DFT results

Calculations on ordered GaAs0.25Sb0.75 [Amm2, No. 38] with PBE (remark: doubtful: it includes the strain energy of another functional's geometry) yield a formation energy of -0.18 eV/atom.

Calculations on Y6InGaN8 [C2/m] with PET-OMAD-S (machine-learned potential) yield a formation energy of -1.38 eV/atom.

Calculations on ordered Cd0.4Zn0.6S0.6Se0.4 [R3m, No. 160] with r²SCAN yield a formation energy of -0.84 eV/atom.

Calculations on Ga2InAs3 [P3m1, No. 156] with r²SCAN yield a formation energy of -0.41 eV/atom.

When AlP (cubic, F-43m) is measured, the formation enthalpy is -164.4 kJ/mol (298 K). With PBEsol, we obtain for aluminum monophosphide [P-6m2, No. 187] a formation energy of -0.17 eV/atom.

Calculations on Nb3Hf3C4 [P3m1, No. 156] with LDA (remark: doubtful: it includes the strain energy of another functional's geometry) yield a formation energy of -0.58 eV/atom.

Calculations on InYN2 [Pm, No. 6] with MS2 (remark: doubtful: it includes the strain energy of another functional's geometry) yield a formation energy of -0.83 eV/atom.

With PBEsol, we obtain for HfCoNiSi2 [C2] (remark: doubtful: it includes the strain energy of another functional's geometry) a formation energy of -0.79 eV/atom.

Calculations on diphosphorus triselenide [Pnma, No. 62] with PBE+D3(BJ) yield a formation energy of 0.02 eV/atom.

With PET-OMat-S (machine-learned potential), we obtain for EuNaInHg [P4/nmm] a formation energy of -0.35 eV/atom.

With PBEsol, we obtain for BAl3C3 [P6_3/mmc, No. 194] a formation energy of 0.64 eV/atom.

With revPBE+D3(BJ), we obtain for Hg2SbCl [R3m, No. 160] a formation energy of -0.07 eV/atom.

With LDA, we obtain for Tl2MoKF6 [Fm-3m, No. 225] (remark: doubtful: it includes the strain energy of another functional's geometry) a formation energy of -2.34 eV/atom.

Calculations on a free-standing 2D crystal of SnTaTe4 with r²SCAN (remark: doubtful: it includes the strain energy of another functional's geometry) yield a formation energy of -0.25 eV/atom.

Calculations on VTaC2 [P4/mmm] with PW91 yield a formation energy of -0.59 eV/atom.

Calculations on In3PAsSb [P3m1, No. 156] with PBE yield a formation energy of -0.17 eV/atom.